Computed values

At the r2SCAN meta-GGA level, BaRuZnP (space group P4/nmm) shows a Ru–P nearest-neighbor distance of 2.32 angstrom, a NN Zn–Zn separation of 2.83 angstrom and a Ba–P nearest-neighbor distance of 3.34 angstrom.

At the r2SCAN meta-GGA level, Sr2Cu3AgGe4 (space group P-4m2) shows a Cu–Ge nearest-neighbor distance of 2.46 angstrom, an Ag–Ge nearest-neighbor distance of 2.58 angstrom and a Sr–Ge nearest-neighbor distance of 3.27 angstrom.

At the r2SCAN meta-GGA level, YGaSn (space group I4_1md) shows a Ga–Sn nearest-neighbor distance of 2.57 angstrom and an Y–Ga nearest-neighbor distance of 3.23 angstrom.

According to r2SCAN meta-GGA, Sr4Zn (space group I4/m) has a Sr–Zn nearest-neighbor distance of 3.41 angstrom.

According to r²SCAN+U+rVV10, Cr2O5 (space group Pmmn) has a Cr–O nearest-neighbor distance of 1.55 angstrom.

According to r2SCAN meta-GGA, Sc6CoSe2 (space group P-62m) has a Sc–Co nearest-neighbor distance of 2.58 angstrom and a Sc–Se nearest-neighbor distance of 2.88 angstrom.

At the r²SCAN+rVV10 level, NaScPo2 (space group R-3m) shows a Sc–Po nearest-neighbor distance of 3.02 angstrom and a Na–Po nearest-neighbor distance of 3.25 angstrom.

According to r2SCAN meta-GGA, Sc5GaSi2 (space group I4/mcm) has a NN Si–Si separation of 2.55 angstrom, a Sc–Si nearest-neighbor distance of 2.75 angstrom and a Sc–Ga nearest-neighbor distance of 2.96 angstrom.

At the r2SCAN meta-GGA level, Cm2Ni2Cu (space group Immm) shows a Ni–Cu nearest-neighbor distance of 2.49 angstrom and a closest curium–nickel separation of 2.83 angstrom.

According to r²SCAN+U+rVV10, Na3Li3MnBr8 (space group R-3m) has a Mn–Br nearest-neighbor distance of 2.71 angstrom, a Li–Br nearest-neighbor distance of 2.75 angstrom and a Na–Br nearest-neighbor distance of 2.90 angstrom.

According to r2SCAN meta-GGA, Sc2AuAl (space group Amm2) has an Au–Al nearest-neighbor distance of 2.70 angstrom and a Sc–Au nearest-neighbor distance of 2.89 angstrom.

At the r2SCAN meta-GGA level, Ca3PaZr2P6 (space group C2/m) shows a Zr–P nearest-neighbor distance of 2.70 angstrom, a Pa–P nearest-neighbor distance of 2.74 angstrom and a Ca–P nearest-neighbor distance of 2.88 angstrom.

At the r2SCAN meta-GGA level, Sc8Co2Al (space group C2/m) shows a Sc–Co nearest-neighbor distance of 2.50 angstrom and a Sc–Al nearest-neighbor distance of 3.04 angstrom.

According to r2SCAN meta-GGA, Sr2Cu4AuSb3 (space group P-4m2) has a Cu–Sb nearest-neighbor distance of 2.56 angstrom, a Cu–Au nearest-neighbor distance of 2.62 angstrom and a Sr–Sb nearest-neighbor distance of 3.42 angstrom.

At the r2SCAN meta-GGA level, Ta4Co5 (space group I4/mmm) shows a Ta–Co nearest-neighbor distance of 2.43 angstrom and a NN Co–Co separation of 2.50 angstrom.

At the r²SCAN+U level, Li4FePdO6 (space group C2) shows a Fe–O nearest-neighbor distance of 1.87 angstrom, a Pd–O nearest-neighbor distance of 1.99 angstrom and a Li–O nearest-neighbor distance of 2.03 angstrom.

At the r²SCAN+rVV10 level, Bi3Te2S2 (space group C2/m) shows a Bi–S nearest-neighbor distance of 2.77 angstrom and a Bi–Te nearest-neighbor distance of 3.20 angstrom.

According to r2SCAN meta-GGA, NbPd8Zn2 (space group C2/m) has a Pd–Zn nearest-neighbor distance of 2.60 angstrom and a Nb–Pd nearest-neighbor distance of 2.69 angstrom.

According to r²SCAN+U+rVV10, CuSeO3 (space group P2_1/m) has a Se–O nearest-neighbor distance of 1.70 angstrom and a Cu–O nearest-neighbor distance of 1.93 angstrom.

According to r²SCAN+U+rVV10, Rb2CrCl4 (space group I4/mmm) has a Cr–Cl nearest-neighbor distance of 2.44 angstrom and a Rb–Cl nearest-neighbor distance of 3.24 angstrom.

According to r2SCAN meta-GGA, La4ZnIn2 (space group R-3m) has a La–Zn nearest-neighbor distance of 3.33 angstrom and a La–In nearest-neighbor distance of 3.35 angstrom.

At the r2SCAN meta-GGA level, Pd2Pt9Sb (space group P4/mmm) shows a Pd–Pt nearest-neighbor distance of 2.76 angstrom, a NN Pt–Pt separation of 2.77 angstrom and a Pt–Sb nearest-neighbor distance of 2.82 angstrom.

At the r2SCAN meta-GGA level, La2Ni3In5 (space group Cmc21) shows a La–Ni nearest-neighbor distance of 2.64 angstrom and a Ni–In nearest-neighbor distance of 2.66 angstrom.

According to r2SCAN meta-GGA, Ca2YbCu2O4Cl2 (space group I4/mmm) has a Cu–O nearest-neighbor distance of 1.94 angstrom, an Yb–O nearest-neighbor distance of 2.46 angstrom, a Ca–O nearest-neighbor distance of 2.51 angstrom and a Cu–Cl nearest-neighbor distance of 2.82 angstrom.